Calculated properties

Ca3Mg3In2 [P-62m] | PET-OMat-S (machine-learned potential) | shear modulus (Hill average) 18.20 GPa | Young's modulus (Hill average) 45.56 GPa | elastic constant C11 56.90 GPa | elastic constant C12 18.53 GPa | elastic constant C13 22.48 GPa | elastic constant C33 38.15 GPa
Y3PtIn5 [P-62m], (10-10) surface, 6.4 Å film | DFT-HSE06 (remark: doubtful) | density of states within about 0.2 eV of the Fermi level 0.671 states/eV per atom
MgInVO4 [Imma], Cd dopant on an In site (Cd_In), 1/4 substitution | OFR2 (remark: doubtful: it includes the strain energy of another functional's geometry) | substitution energy 0.70 eV
MgPb2S2Se [P3m1], (11-20) surface, 4.1 Å film | HSE03 | ionization potential 5.56 eV